DFT results

Nb(110) with adsorbed HfCl4 and no other surface species or termination layer, molecular adsorption, coverage 0.81 nm⁻² by rev-vdW-DF2 (remark: the same calculation in r2SCAN+rVV10 missed its lab check; partly dissociated, with a bond stretched by over 18%; at best metastable, as a reacted form is lower in r2SCAN+rVV10) => adsorption energy (negative if bound) -2.93 eV
amorphous In-Ga-Zn oxide (In:Ga:Zn = 1:1:2), O vacancy holding two H (charge +1; as two H on metals; the missing O was bonded to 1 Ga and 2 Zn; nearest metals Ga at 1.9 Å, Zn at 2.0 Å, Zn at 2.2 Å, Zn at 3.2 Å and Ga at 3.3 Å) by r²SCAN (remark: not checked against measurements; a learned potential made the glass; the structure isn't a minimum in HSE06; this form is never the stable one in HSE06) => standard deviation of the whole ESR pattern from In, Ga and H hyperfine splittings 13.1 mT, standard deviation of the whole ESR pattern from In, Ga and H hyperfine splittings (without the nucleus that adds most) 5.3 mT, participation ratio of the spin (as a share of a cell of about 160 atoms) 0.072
beta-Si3N4, Pd(i), Δμ_i = 0 for all elements, relative to the elemental phases by rev-vdW-DF2 with HSE06 band edges (remark: a lower state may be missing; not checked against measurements) => formation energy with Fermi level in mid gap 2.59 eV, most stable charge with Fermi level in mid gap 0.00 e
gas-phase electron-impact dissociative ionization e + AuCl(CO) → Au(CO)⁺ + Cl + 2e by PBE0-D3(BJ)//ωB97X-D3(BJ) (remark: not checked against measurements) => thermochemical threshold energy at 0 K 12.24 eV
(110) 180° DW in polar Pca21-phase HfO2, with the tetragonal pattern reversed and the polar layers shifted by half a cell by LDA on r2SCAN+rVV10 geometries (remark: not checked against measurements) => wall energy 778.5 mJ/m², barrier for the whole wall to move one step (with oxygen staying in its cation tetrahedron) 143.0 mJ/m²
Ir (space group Fm-3m), random substitution of iridium by phosphorus, 12.0 defects per 100 lattice sites by LDA on PBEsol geometries (remark: many defects may have changed form on relaxing; not fully relaxed) => density of states at the Fermi level 0.87 states/(eV atom)
CuAl2 (space group I4/mcm), substitutional Cu on the Al sublattice paired with a single Al vacancy by RPBE (remark: the same calculation in r2SCAN missed its lab check on diffusion in compounds; a lower path may exist) => migration barrier (in the basal plane) 0.65 eV, activation energy of diffusion, formation plus migration (in the basal plane, stoichiometric crystal at 300 °C) 2.27 eV, migration barrier (along c) 0.56 eV, activation energy of diffusion, formation plus migration (along c, stoichiometric crystal at 300 °C) 2.18 eV
the reaction SiFCH3* → SiCH3* + F* on Si-terminated PtSi(011) (axes b < a < c) by harmonic transition-state theory on optB88-vdW//rev-vdW-DF2 (remark: the same calculation in rev-vdW-DF2 missed its lab check on barriers) => log10 of the forward rate constant in s⁻¹ (200 °C) 7.3, log10 of the forward rate constant in s⁻¹ (300 °C) 8.2, log10 of the forward rate constant in s⁻¹ (400 °C) 8.8, log10 of the backward rate constant in s⁻¹ (300 °C, per site at unit coverages) 4.6
dissociation of adsorbed CH3NH into CH2NH* and H* on Al-terminated RuAl(100) by RPBE//rev-vdW-DF2 (remark: not checked against measurements) => reaction energy (each species adsorbed separately) 0.66 eV
a-InZnO (In:Zn = 5:1), Zn atom (neighbours O at 1.88, 1.98, 1.98 and 2.05 Å; H at 1.75 Å; nearest metal In at 2.91 Å; 1.75 Å from the defect) at interstitial H (charge 0; as H on metal; nearest metals Zn at 1.7 Å, In at 2.1 Å, In at 3.0 Å, In at 3.1 Å and In at 3.2 Å) by LAK on r2SCAN geometries (remark: a learned potential made the glass; the structure isn't a minimum in HSE06; the isotropic part lacks core polarization; this form is never the stable one in HSE06) => isotropic ⁶⁷Zn hyperfine coupling -71.1 MHz, principal ⁶⁷Zn hyperfine value (smallest in size) -55.8 MHz, principal ⁶⁷Zn hyperfine value (middle in size) -63.6 MHz, principal ⁶⁷Zn hyperfine value (largest in size) -94.0 MHz
gaseous SiH3(NHMe) by PBE0-D3(BJ) => Si-H distance (centre to ligand) 1.487 Å, Si-N distance (centre to ligand) 1.716 Å, intrinsic atomic orbital charge on the central Si 0.80 e, Bader charge on the central Si 2.83 e
bixbyite In2O3, interstitial helium (He(i)) diffusion, path: the lowest for long-range travel, charge 0 by r²SCAN (remark: not checked against measurements) => lowest principal value of the saddle's elastic dipole less the ground state's orientation average (positive if it expands the crystal) -0.6 eV, middle principal value of the saddle's elastic dipole less the ground state's orientation average (positive if it expands the crystal) 3.6 eV, highest principal value of the saddle's elastic dipole less the ground state's orientation average (positive if it expands the crystal) 4.9 eV
Te substituting for Cu at the Σ5 (210)[001] symmetric tilt grain boundary in fcc Cu, one Te atom per 0.14 nm² of boundary, pulled along its normal at 0 K with the lateral lattice held, 30-site bicrystal 3.6 Å across at its narrowest with boundaries 12 Å apart, strain counted from the clean bicrystal's length, tension positive by r²SCAN (remark: not fully relaxed; a rearranged structure's, as it has already given way in part) => normal stress (at 21% strain) 5.5 GPa
ferroelectric LiNbO3 (space group R3c), Cr on Li's site, with the pure elements as reservoirs by r2SCAN with HSE06 band edges (remark: not checked against measurements) => formation energy with Fermi level in mid gap -1.50 eV, most stable charge with Fermi level in mid gap 2 e
Si-Br bond cleavage in SiH(SiH3)2-Br (cluster model of halogen-etched Si) by aqueous HF2⁻, 1 M etchant, 3 more waters treated explicitly, associative channel by LC-ωPBE-D3(BJ)/SMD//B3LYP-D4 (remark: this method missed its lab check) => Gibbs energy of the reactant complex relative to the separated reactants (25 °C) 25.8 kJ/mol, Gibbs energy of the intermediate relative to the separated reactants (adduct, 25 °C) -6.5 kJ/mol, Gibbs energy of the second transition state relative to the separated reactants (Si-Br breaks, 25 °C) 60.4 kJ/mol, Gibbs energy of the product complex relative to the separated reactants (25 °C) -30.1 kJ/mol
thermal atomic layer deposition of RuSi from sequential pulses of Ru(CO)5 and then SiH3CH3 on the Ru/Si-terminated (110) surface of CsCl-type RuSi, doses: 10 Pa for 2 s then 100 Pa for 10 s, with 5 s purges by a mean-field microkinetic model on rev-vdW-DF2 (worse than guessing on published processes) (remark: this model missed its lab check; growth from the precursor alone may be false; the model has no sink for the precursor's carbon, so any that stays limits growth; saturation is unsure, as dense layers rebuild the surface; no growth of RuSi, with solid C favoured; that may be false, as this functional puts deposition too far uphill; not yet steady) => net Ru growth per cycle (200 °C) 0.00 atoms/nm², net Si growth per cycle (200 °C) 0.0055 atoms/nm², net Ru growth per cycle (300 °C) 0.00 atoms/nm², net Si growth per cycle (300 °C) 0.00 atoms/nm²
gas-phase reaction Mo(PhMe)2 → Mo(PhMe) + PhMe by CCSD(T)//PBE0-D3(BJ) (remark: not checked against measurements) => reaction enthalpy at 298 K 378.8 kJ/mol
the gas-phase ion-pair formation e⁻ + BH2(OSiMe3) → BH(OSiMe3)⁺ + H⁻ + e⁻ by ωB97M-V//ωB97X-D3(BJ) (remark: not checked against measurements) => thermochemical threshold energy at 0 K 9.10 eV
zinc blende GeSi, Co(i), growth conditions chosen to minimise the dopant's formation energy, Co chemical potential -1.23 eV referenced to the element by r2SCAN with HSE06 band edges (remark: a lower state may be missing; the defect may not keep this charge in a larger cell; not checked against measurements) => formation energy with Fermi level at valence band top (charge -2) 5.91 eV
melt-quenched amorphous InGaZnO4 (quench rate 270 K/ps), H atom (neighbours Ga at 1.63 Å (which has 3 O), Zn at 2.02 Å (4 O), In at 2.19 Å (5 O); nearest O at 2.54 and 2.63 Å) at an O vacancy holding one H (charge 0; as H on metal; the missing O was bonded to 2 In, 1 Ga and 1 Zn; nearest metals Ga at 1.8 Å, Zn at 1.8 Å, In at 2.3 Å, In at 3.5 Å and In at 3.6 Å) by LAK on r2SCAN geometries (remark: not checked against measurements; a learned potential made the glass; this form is never the stable one in HSE06) => isotropic ¹H hyperfine coupling 7.2 MHz, principal ¹H hyperfine value (smallest in size) 6.0 MHz, principal ¹H hyperfine value (middle in size) 6.5 MHz, principal ¹H hyperfine value (largest in size) 9.0 MHz
amorphous indium gallium zinc oxide with an atomic ratio of In:Ga:Zn = 10:1:1, In atom (bonded to 5 O; 3.41 Å from the defect) at interstitial H (charge -1; as H on metal; nearest metals In at 1.9 Å, In at 2.2 Å, In at 2.5 Å, In at 3.4 Å and In at 3.6 Å) by r²SCAN (remark: not checked against measurements; a learned potential made the glass; usually not the lowest form at this charge; includes a lasting rearrangement of the glass; without the cell's charged background, about 0.2 eV higher per unit of positive charge; with the core hole its sign may differ) => initial-state In 1s binding-energy shift (relative to its element's mean in the defect-free film) -0.12 eV, initial-state In 1s binding-energy shift (relative to the same atom without the defect) -0.01 eV
Ta (space group Im-3m), isolated [100] wire in vacuum, 0.46 nm in diameter,, 3-atom repeat unit, axial transport at 300 K by PBEsol on rescaled r2SCAN geometries (remark: not checked against measurements; functionals differ widely on its moments; very sensitive to the Fermi level) => ballistic conductance 2.48 G₀, ballistic conductance per cross-sectional area 1.19 ×10¹⁵ S/m², ratio to the bulk's ballistic conductance per area 0.642, ratio to the bulk's conductivity (at the same constant relaxation time) 0.422
Ba2Pd5Ge4 (space group Cmce), r2SCAN-relaxed structure, c < a < b by r2SCAN + SOC => mean Fermi velocity 4.14 ×10⁵ m/s
(110)-oriented molybdenum with 4.8 × 10¹⁴ hydrogen atoms/cm² added to its bare surface, recoil ejection of Mo from the surface, kick along the outward normal to the Mo atom, which has 10 Mo-Mo and 2 Mo-H bonds to the surface and lies 1.10 Å below the highest atom, 0.84 nm² cell at 0 K by r2SCAN+rVV10 on r2SCAN geometries (remark: the same calculation in r2SCAN missed its lab check on differences between elements' cohesive energies) => frozen-atom removal energy (to take neutral Mo far away with every atom frozen) 7.88 eV